Simulation summary

PBEsol ΔSCF on r²SCAN+rVV10 geometries gives a C atom (bonded to O and 2 C; one of 2 alike) of intact adsorbed hexafluoroacetylacetone (enol) on fluorinated (-111) facet of m-HfO2 (θ_F = 18.3 nm⁻²) (coverage 0.76 per nm²) (remark: not checked against measurements; the surface is metastable, as it has a lower form; a bond of the surface opens) a core-level C 1s binding-energy shift (relative to C bonded to O and 2 C in gaseous Hhfac, a mean over 2 such atoms) of -0.05 eV.